Calculated properties

MACE-MPA-0 (machine-learned potential) run on NiAs-type SnCu (P63/mmc), (11-20) surface, 4.1 Å film finished: surface energy = 0.66 J/m²
optB86b-vdW run on fluorite-type cobalt disilicide(111), film thickness 15.5 Å (remark: doubtful: it includes the strain energy of another functional's geometry) finished: surface energy = 1.71 J/m²